Within MACE-MPA-0+D3(BJ) (machine-learned potential), ordered Si1.5Ge1.5N4 in Pm is found to have a cell volume per atom of 11.4 Å3/atom.

TaTiRu2 in P4/mmm was studied in PBE, where its cell volume per atom equals 15.3 Å3/atom.